compound & system & theory & remark & result \\
\hline
zinc blende indium phosphide & In_P center, charge +3, spin 1/2, about Cs symmetry, nucleus: In with 4 P at 2.54 to 2.58 Å, 6.51 Å from the atom with the most spin, mean of 2 alike & HSE06 & this charge is never the stable one & net spin on the atom (in its Voronoi cell) 0.004 electrons; net s spin on the atom (in its PAW sphere) 0.001 electrons; net p spin on the atom (in its PAW sphere) 0.003 electrons; net d spin on the atom (in its PAW sphere) 0.002 electrons \\
elementary step Ir(hfac)(CO)2* → Ir(hfac)(CO)* + CO* on Al-precovered Ir(111) (11.2 Al/nm²) & 1.61 nm² cell, hfac: hexafluoroacetylacetonate & optB88-vdW//rev-vdW-DF2 & the same calculation in rev-vdW-DF2 missed its lab check on clean surfaces' barriers; the surface itself rearranges; it may split as it lands; the search may have missed a lower arrangement of the layer & activation barrier from the adsorbed reactant 0.87 eV \\